Calculations on the (110) surface of tetragonal WSi2 in I4/mmm (4.6 Å film) with DFT (PBE) yield a near-Fermi-level density of states (DOS, window half-width ≈ 0.2 eV) of 0.747 states/eV per atom. Calculations on K2AgSbCl6 in Fm-3m with revPBE+D3(BJ) yield a volume of 30.0 A^3/atom. With BLYP, we obtain for the (11-20) surface of L11 NiCu in R-3m (4.9 Å film) (remark: doubtful: it includes the strain energy of another functional's geometry) a specific surface energy of 1.72 J m-2. Calculations on P replacing N (next to 2 Nb and 4 Ti) in Ti2Nb2CN3 in No. 139 (1 in 12) with LAK yield a near-Fermi-level density of states (DOS, window half-width ≈ 0.4 eV) of 0.408 states/eV per atom. Calculations on a neutral N vacancy defect (next to 2 Ge and 1 Si) in ordered Ge1.5Si1.5N4 in No. 174 (28-atom cell) with vdW-DF-cx yield a theoretical widest band gap in the vicinity of the Fermi level of 1.009 eV and a theoretical occupied-unoccupied gap of 0.000 eV. With rev-vdW-DF2, we obtain for YIn3N4 in No. 221 a volume of 13.6 A^3/atom. With DFT-LDA, we obtain for the (11-20) BeZnO2 surface in No. 156 (7.4 Å film) an E_vac − E_CBM of 3.98 eV. With rev-vdW-DF2, we obtain for an ultrathin sheet of ordered In0.5Ga0.5Se0.5Te0.5 in No. 160 (2 layers) (remark: doubtful: the cell isn't fully relaxed) a cleavage energy Ecl of 0.30 J m-2. With MACE-MPA-0 (machine-learned potential), we obtain for Ta8B3C in No. 89 a formation energy of -0.42 eV per atom. Calculations on a film with its surfaces parallel to the (0001) planes of FeCo2 (about 12 Å thick ({111} on the underlying cubic axes), with Pd for the outermost Co) with DFT (PBEsol) yield a mean nearest-neighbour (NN) spacing of 2.452 angstrom, a thickness excluding van der Waals radii of 10.54 angstrom and a separation between a replacement atom and the closest atom in the rest of the thin film of 2.632 angstrom. Calculations on a neutral Cu vacancy defect (site 2 of 2) in kesterite copper zinc tin sulfide (32-atom cell, from the pure elements) with DFT (r2SCAN) yield a formation energy E_f of 0.89 eV. Calculations on β-tin(IV) nitride with DFT (PBEsol) yield a formation energy of 0.22 eV per atom. With DFT (r2SCAN), we obtain for the (11-20) surface of GaAlP2 in P3m1 (5.8 Å film) an E_vac − E_CBM of 4.50 eV. With GLLB-SC, we obtain for Ga2SeS in P3m1 (remark: doubtful) a CBM effective mass of 0.20 mₑ. With DFT (PBE), we obtain for the (100) beta-gallia surface (18.2 Å film) an ionization potential (IP) of 7.02 eV. Calculations on the (11-20) Ga3PAs2 surface in No. 156 (5.9 Å film) with r2SCAN+D3(BJ) (remark: doubtful: it includes the strain energy of another functional's geometry) yield a specific surface energy of 0.96 J m-2.